{"compound": "ScOI", "space_group": "Pmmn", "method": "DFT-r2SCAN", "remark": "or more", "m*e along the heaviest axis [m_e]": 50, "largest principal effective mass of holes [m_e]": 50}
{"compound": "ScMg6AlB4", "space_group": "P-6m2", "method": "DFT-r2SCAN", "ΔEf [eV/atom]": -0.25}
{"compound": "SrLuCuTe3", "space_group": "Cmcm", "method": "DFT-HSE06", "theoretical electronic band gap [eV]": 1.25}
{"compound": "Na3BiO4", "space_group": "P2/c", "method": "DFT-r2SCAN", "net magnetization [Bohr magnetons per atom]": 0.00}
{"compound": "Pb2HgBr6", "space_group": "C2/m", "method": "optB86b-vdW", "ΔEf [eV/atom]": -0.73}
{"compound": "Na2AuSb", "space_group": "R3m", "method": "r2SCAN+rVV10", "theoretical electronic band gap [eV]": 0.00}
{"compound": "K3MoO3F3", "space_group": "R3", "method": "DFT-r2SCAN", "ρ [g/cm^3]": 3.10, "energy relative to competing phases [meV atom⁻¹]": -35, "cohesive energy (E_coh) [eV/atom]": 4.61}
{"compound": "SnP", "space_group": "Pmma", "method": "DFT-PBEsol", "V/N [Å3/atom]": 26.1}
{"compound": "BeB2S4", "space_group": "I-42m", "method": "r2SCAN, quasi-harmonic to first order", "average linear CTE at 300 K (r2SCAN) [ppm/°C]": 6.1, "average linear thermal expansion coefficient from 300 to 1000 K calculated with r2SCAN [ppm/°C]": 8.1, "Grüneisen γ (300 K, r²SCAN)": 0.85}
{"compound": "A15 Mo3Sn", "space_group": "Pm-3n", "method": "DFT-r2SCAN", "net magnetization [Bohr magnetons per atom]": 0.00}
{"compound": "Ca2N", "space_group": "P-3m1", "method": "DFT-PBEsol", "ρ [g/cm^3]": 2.24, "DOS at the Fermi level [per eV per atom]": 0.28}
{"compound": "SrAu2Si2", "space_group": "P4/nmm", "method": "PBEsol with the coupling to phonons", "Sommerfeld coefficient [mJ/(mol K²)]": 6.45}
{"compound": "Rb3LuGe3O9", "space_group": "P2_12_12_1", "method": "DFT-r2SCAN", "V/N [Å3/atom]": 18.2}
{"compound": "LiGaO2", "space_group": "I-42d", "method": "DFT-HSE06", "ΔEf [eV/atom]": -2.10}
{"compound": "BaIn4Pb4", "space_group": "I4/mmm", "method": "r2SCAN, from the optical spectrum", "intraband plasma frequency [eV]": 5.21}
{"compound": "Na15Sn4", "space_group": "I-43d", "method": "DFT-r2SCAN", "ρ [g/cm^3]": 2.44, "energy relative to competing phases [meV atom⁻¹]": -27, "cohesive energy (E_coh) [eV/atom]": 1.75, "DOS at the Fermi level [per eV per atom]": 0.56}